Simulation summary

Ca1 Ga1 Sn4 in No. 71; PET-OMat-S (machine-learned potential) (remark: without LO-TO splitting); top optical phonon 151 cm-1
Ag2 Cu1 In4 in No. 12; PET-OMat-S (machine-learned potential) (remark: without LO-TO splitting); top optical phonon 173 cm-1
Fe2 Mn1 in No. 63; MEAM (force field) (remark: without LO-TO splitting); top optical phonon 217 cm-1
La2Au6Si in P-3m1; PET-MAD-S 1.6 (machine-learned potential) (remark: without LO-TO splitting); top optical phonon 271 cm-1